Calculated properties

Within rev-vdW-DF2, subsurface interstitial O under the Mo/Si-terminated tetragonal MoSi2(110) surface (1.9 O atoms/nm², most stable site up to 2.15 Å deep) (remark: a host atom moved far off its site) is found to have an O vibrational frequency (lowest of three modes, frozen lattice) of 234 cm-1, an O vibrational frequency (second highest of three modes, frozen lattice) of 254 cm-1 and a highest of the three O normal-mode frequencies in a rigid host of 522 cm-1. Within rev-vdW-DF2, the transition state for diffusion of O into the Si-terminated NbSi2(10-12) surface (the most weakly bound atom of an adsorbed layer of 9.8 O atoms/nm² (10 per cell), with the others left on the surface, between its most stable site on the surface and that up to 2.15 Å deep) (remark: the layer reconstructs the surface, and other reconstructions may be lower; the saddle leads to a state with another adatom moved) is found to have a smaller of the two oxygen normal-mode frequencies transverse to the reaction path with the host immobilized of 295 cm-1 and a vibrational wavenumber of O in the frozen host (upper of two modes normal to the path) of 730 cm-1. Within DFT (r2SCAN), a single O atom inserted into amorphous W₂N (one cell, deepest site, nearby atoms: W (2.08, 2.22, 2.30, 2.37, 2.46 Å)) (remark: a most stable site has a host atom moved to another place, and a lower one may have been missed; a learned potential made the glass) is found to have an O vibrational frequency (frozen host, lowest of three modes) of 231 cm-1, a second-highest of the three vibrational frequencies of O in the frozen host of 370 cm-1 and a highest of the three normal-mode frequencies of oxygen in a rigid host of 489 cm-1. Within rev-vdW-DF2, the O adatom on Pt(111) (adsorbate density 4.2 O nm⁻² (2/cell), lowest-energy position of the weakest-bound atom, remaining adsorbates on the surface) is found to have an O vibrational frequency (lowest of three modes, frozen lattice) of 376 cm-1, an O vibrational frequency (second highest of three modes, frozen lattice) of 390 cm-1 and a highest of the three O normal-mode frequencies in a rigid host of 438 cm-1. Within rev-vdW-DF2, the transition state of oxygen in-diffusion at the (111) surface of palladium (O coverage 5.0 nm⁻² (3 per cell), least strongly bound atom between its lowest-energy surface and subsurface (depth ≤ 2.15 Å) sites, others stay on the surface) is found to have a smaller of the two oxygen normal-mode frequencies transverse to the reaction path with the host immobilized of 577 cm-1 and a vibrational wavenumber of O in the frozen host (upper of two modes normal to the path) of 691 cm-1. Within DFT (r2SCAN), a single O atom inserted into amorphous Ti₄₂C₁₇N₄₁ (most stable site in one supercell, with Ti atoms at 1.87, 1.99, 2.01 and 2.25 Å) (remark: a learned potential made the glass) is found to have an O vibrational frequency (frozen host, lowest of three modes) of 331 cm-1, a second-highest of the three vibrational frequencies of O in the frozen host of 464 cm-1 and a highest of the three normal-mode frequencies of oxygen in a rigid host of 665 cm-1.